Computed values

According to PBEsol, trigonal InAg (P3m1, no. 156) has a lattice constant a of 3.176 Å, a lattice constant c of 9.319 Å, a density of 9.085 g/cm³, a mean distance to the nearest neighbour of 2.869 Å and a shortest distance between two atoms of 2.821 Å.
According to PBEsol, monoclinic ordered Zr<sub>0.5</sub>Ti<sub>0.5</sub>O<sub>2</sub>(1 0 0) surface (C2, no. 5) (slab thickness = 9.7 Å) has an ionization potential of 7.59 eV.
According to PBEsol, hcp Fe(0001) surface (slab thickness = 9.6 Å) (remark: doubtful) has a mean distance to the nearest neighbour of 2.336 Å, a distance between the film's outermost nuclei of 7.579 Å and a shortest distance between two atoms of 2.322 Å.
At the PBEsol level, rutile-type ZrO<sub>2</sub>(0 0 1) surface (slab thickness = 6.5 Å) shows an ionization potential of 6.50 eV.
At the PBEsol level, tetragonal ordered Zr<sub>0.25</sub>Ti<sub>0.75</sub>O<sub>2</sub> (I-42m, no. 121) shows a volume of 10.1 Å³/atom.
According to SevenNet-0+D3(BJ) (machine-learned potential), a neutral Se-on-Te antisite in WMoSe3Te (P3m1) (24-atom cell, from the pure elements) has a formation energy of -0.86 eV.
According to PBE, monoclinic ordered Ge<sub>0.5</sub>Si<sub>0.5</sub>O<sub>2</sub> (C2, no. 5) has a formation energy of -2.12 eV/atom.
According to PBEsol, a neutral Pt-on-Ge antisite defect in orthorhombic PdPtGeSi (Pmn2<sub>1</sub>, no. 31) (32-atom host supercell) has a density of states within about 0.4 eV of the Fermi level of 0.260 states/eV per atom.
At the PET-OMAD-S (machine-learned potential) level, neutral interstitial Ga in trigonal ordered In<sub>0.75</sub>Ga<sub>0.25</sub>Se (P3m1, no. 156) (32-atom host supercell, chemical potentials taken from the elemental phases) (remark: doubtful: it includes the strain energy of another functional's geometry) shows a formation energy of 0.86 eV.
According to AM05, a neutral Pt vacancy (11-fold site) in Pt2Ge (P31m) (27-atom cell, Pt-rich) (remark: doubtful: it includes the strain energy of another functional's geometry) has a formation energy of 0.58 eV.
At the PBE level, Nb3CN2 (Immm) shows a formation energy of -0.90 eV/atom.
At the PBE level, B substituting for C in Nb2CAl (R-3m) (1 in 7) shows a lattice constant a of 3.136 Å, a lattice constant c of 21.12 Å, a mean distance from the doped site to its 6 nearest neighbours of 2.214 Å and a change in volume per atom of 0.496 %.
According to LDA, C15 HfZn2 (Fd-3m) (remark: doubtful) has a density of states within about 0.4 eV of the Fermi level of 0.911 states/eV per atom.
At the PBE level, tetragonal Ni<sub>2</sub>FeBe (P4/mmm, no. 123) shows a volume of 10.1 Å³/atom.
At the PBE level, the neutral C vacancy in tetragonal SrC<sub>2</sub> (24-atom host supercell) shows a net spin moment of the cell of 2 μB.
At the PBE level, a neutral W vacancy in MnP-type WP (Pnma) (32-atom cell) shows a mean outward shift of the defect site's first shell of neighbours of -0.095 Å and a largest shift of a host atom of 0.163 Å.